First-principles data

Task: estimate the r2SCAN+rVV10 result for Si3CCl8 (space group P-1).
Answer: effective hole mass 5° away from the [111] direction 5.2 m_0, hole band mass in a direction inclined at 19° to [100] 9.0 m_0 and effective hole mass 11° away from the [01$\bar{1}$] direction 42 m_0

Q: What does r2SCAN+rVV10 give for K$_{2}$NiSe$_{2}$ (space group Immm, no. 71)?
A: The m$_{h}$* along a is 1.3 m_0, the m$_{h}$* (∥ b) is 3.8 m_0 and the m$_{h}$* (∥ c) is 22 m_0.

Q: What does r2SCAN+rVV10 give for H$_{2}$SSi (space group Pmmn, no. 59)?
A: The m$_{h}$* (∥ b) is 2.2 m_0, the m$_{h}$* (∥ c) is 2.3 m_0 and the m$_{h}$* along a is 3.5 m_0.

Task: estimate the r2SCAN result for 1212-type Cu$_{2}$O$_{7}$Sr$_{2}$TlY.
Answer: valence-band hole effective mass within the ab plane 0.37 m_0